ordered Si0.75Ge0.25S [Cm, No. 8] | r2SCAN+D3(BJ) | mean interatomic distance between silicon and its 4 nearest neighbouring atoms 2.264 angstrom | mean interatomic distance between germanium and its 4 nearest neighbouring atoms 2.325 angstrom
Ga3In4Sb7 [R3, No. 146], neutral antimony self-interstitial, 28-site supercell | HSE06 | computed largest spacing between adjacent energy levels near the Fermi level 0.290 eV | computed E_gap (HOMO-LUMO) 0.000 eV
ordered HfAs0.5P0.5(11-20) [R3m, No. 160], 5.5 Å slab | HSE06 (remark: doubtful: it includes the strain energy of another functional's geometry) | γ_surf 1.80 J m-2
Hf3ZrN2 [C2/m], neutral H interstitial, 36-atom cell | rev-vdW-DF2 | DOS near E_F (about ±0.4 eV) 0.642 states/eV per atom
TiTaWAl [P4mm], (110) surface, 4.6 Å film | HSE06 | DOS near E_F (about ±0.2 eV) 0.627 states/eV per atom
InBa2Te4 [P2_1/m, No. 11], neutral indium vacancy defect, 28-site supercell | r2SCAN (remark: doubtful: the cells may differ in a second way, such as a distortion that only some of them made, so their differences needn't come from the stated change) | DOS near E_F (about ±0.4 eV) 0.523 states/eV per atom
Ga3PtBa [C2/c, No. 15] | PBEsol | DOS near E_F (about ±0.4 eV) 0.443 states/eV per atom
CuBaAs(110) [I4_1md, No. 109], 9.4 Å slab | PBEsol | conduction band minimum below the vacuum level 2.85 eV